Simulation summary

compound & space group & case & theory & net magnetic moment μ [μB/atom] \\
\hline
manganese cobalt phosphide MnCoP & #62 & (010) facet, 3.4 Å film & DFT (PBEsol) & 1.11 \\
Fe & - & (001) film, about 13 Å thick, with Mo for the outermost Fe & DFT (PBE) & 1.65 \\